First-principles data

r2SCAN shifted to the HSE06 gap gives BiP3O9 [P21/c] a n (λ = 589 nm, E at 11° to a) of 1.73, a refractive index n along [010] at λ = 589 nm of 1.75 and a refractive index at 589 nm at 14° to the c axis of 1.75.
r²SCAN predicts that ordered FeAs0.5P0.5 [Pmc21] has a logarithmic derivative of the magnetic moment with respect to volume of 3.01 and a bulk modulus −V(∂P/∂V) of 118 GPa.
r²SCAN predicts that CaPt4In [F-43m] has an elastic constant C11 of 209 GPa, an elastic constant C12 of 133 GPa and an elastic constant C44 of 63.5 GPa.
r²SCAN gives intermetallic La3AuSn3 [C2/m] a calculated energy band gap of 0.00 eV.